Calculated properties

Compound; Symmetry; Method; Largest lasting moment of a d shell in the paramagnet [μB]; Largest instantaneous moment of a d shell [μB]; Mass enhancement of the quasiparticles
monoclinic Fe₆Ga₂Al; No. 12; PBEsol+DMFT; 1.725; 2.312; 4.206